Calculated properties

With PBEsol, we obtain for ordered PbSe₀.₄Te₀.₆(112̄0) surface [R3̄m] (4.5 Å slab) an electron affinity (EA) of 3.53 eV.
With PBEsol, we obtain for Pt₄NiPd₅Cu₂ [I4/mmm] a net magnetic moment μ of 0.17 Bohr magnetons per atom.
Calculations on ordered Sr₀.₅Ca₁.₅CuSb [P4̄m2] with HSE12s (remark: doubtful: the gap is so narrow that the bands may be crossed or inverted) yield a calculated energy band gap of 0.13 eV.
With r2SCAN, we obtain for a Fe(Bi) center (9-fold site) in La₇Bi₃N₂ [I4/mmm] (1 out of 6) an electronic density of states near the Fermi level (within about 0.4 eV) of 0.684 states/eV per atom.
Calculations on Pt₂NiZn(100) surface [I4/mmm] (9.7 Å slab) with PBEsol+DMFT yield a largest lasting magnetic moment of any d shell in the paramagnetic regime of 0.763 μ_B, a largest unscreened (instantaneous) d-shell local moment of 1.062 μ_B and an effective mass enhancement of 2.201.
With r2SCAN, we obtain for a free-standing 2D crystal of ordered MoS₀.₆Se₁.₄ [Cm] (layer number N = 1) a calculated energy band gap of 1.63 eV.
With r2SCAN, we obtain for a Br(Te) center in Ir₂AuTe₄ [Fd3̄m] (1 out of 32) a length of lattice vector a of 11.25 Å, an average distance from the impurity site to the 4 nearest atoms of 2.808 Å and a lattice volume change on a per-atom basis of 0.146 %.
Calculations on Rb replacing K (12-fold site) in K₃CrO₈ [I-42m] (substituted fraction x = 1/6) with LDA+U yield a cell spin magnetic moment of 2 μ_B and a highest spin magnetic moment among all atomic sites of 1.242 μ_B.